Computed values

We ran PBEsol on HSE06 geometries on Li on Al's site next to a vacancy of N in wurtzite AlN in P63mc (charge -2, spin 1/2, about Cs symmetry, nucleus: N with 4 Al at 1.88 to 1.90 Å, 1.9 Å from the atom with the most spin) and found that its isotropic ¹⁴N hyperfine coupling a is 16.6 MHz, its axial ¹⁴N hyperfine coupling b (A∥ = a + 2b) is 1.38 MHz and its net spin on the atom (in its Voronoi cell) is 0.033 electrons.

When the F_N–Mg_Ga center in hexagonal gallium nitride (charge 0, spin 1/2, about C1 symmetry, nucleus: N with 4 Ga at 1.94 to 1.95 Å, 1.95 Å from the atom with the most spin) is calculated with PBEsol on HSE06 geometries (remark: this charge is never the stable one), the isotropic ¹⁴N hyperfine coupling a is 25.2 MHz, the axial ¹⁴N hyperfine coupling b (A∥ = a + 2b) is 2.69 MHz, the quadrupole coupling eQVzz/h of ¹⁴N is -0.24 MHz and the net spin on the atom (in its Voronoi cell) is 0.063 electrons.

We ran DD-PBE0 on HSE06 geometries on Mg on B's site in h-BN in P63/mmc (at the measured lattice, charge 0, spin 1/2, about C1 symmetry, nucleus: N with 2 B at 1.39 to 1.41 Å and 1 Mg at 1.93 Å, 2.72 Å from the atom with the most spin) and found that its isotropic ¹⁴N hyperfine coupling a is 25.9 MHz, its axial ¹⁴N hyperfine coupling b (A∥ = a + 2b) is 9.46 MHz, its quadrupole coupling eQVzz/h of ¹⁴N is -1.81 MHz and its net spin on the atom (in its Voronoi cell) is 0.176 electrons.